Compound	Symmetry	Case	Method	Remark	N(E) within ~0.2 eV of EF [states/eV per atom]
BiGa	P4/nmm	(001) slab, 4.7 Å slab	DFT-PBEsol	doubtful	0.377
TaSiAs	P4/nmm	(100) surface, 7.0 Å film	DFT-PBE	-	0.626
LaTe	-	(001)-oriented film, approx. thickness 10 Å, Y instead of the outermost La	WC	-	0.535
As2In3N	P3m1	-	DFT (LDA)	-	0.130